{"formula": "β-Si₃N₄", "sg": "#176", "case": "vanadium on the silicon site, charge -2, spin 3/2, about Cs symmetry, nucleus: Si with 4 N at 1.63 to 1.76 Å, 2.95 Å from the atom with the most spin, mean of 2 alike", "xc": "r²SCAN on HSE06 geometries", "remark": "the isotropic part lacks core polarization", "isotropic ²⁹Si hyperfine parameter A_iso [MHz]": -9.43, "axial component b of the ²⁹Si hyperfine tensor (A∥ = a + 2b) [MHz]": 0.73}
{"formula": "InSb:Si (F-43m, N_Si = 9.0×10²⁰ cm⁻³, 6.25% of Sb sites)", "case": "ordered neutral dopants, lattice constants fixed at pristine r2SCAN+rVV10 values", "xc": "r²SCAN", "remark": "the same calculation in HSE06 missed its lab check", "change in m_opt with SOC relative to without SOC (undoped host, RBA, matched hole density) [%]": 28}
{"formula": "w-AlN", "case": "osmium on the aluminum site (Os_Al), spin state with total moment 0 μB for defect charge +1 and 1 μB for defect charge 0", "xc": "r²SCAN", "remark": "such energies were too low in their lab check", "vertical luminescence energy for conduction-band electron capture, initial defect charge +1 [eV]": 1.49, "vertical optical transition energy for electron ionization at q = 0 [eV]": 2.97, "vertical transition energy for radiative hole capture, initial charge state 0 [eV]": 1.94, "E_opt (vertical), hole photoionization to the valence band from charge +1 [eV]": 3.42}
{"formula": "Ge(110), with one H on each top Ge atom", "case": "etch step (*Ge)(*GeH)GeF2 → the surface without it + GeF2(g) (GeF2 leaving; once the site has reacted with 1 HF), 1.36 nm² cell", "xc": "r²SCAN+rVV10", "Ge-Ge distance at the transition state (a bond that the reaction breaks, shorter of two) [Å]": 2.83, "Ge-Ge distance at the transition state (a bond that the reaction breaks, longer of two) [Å]": 2.90}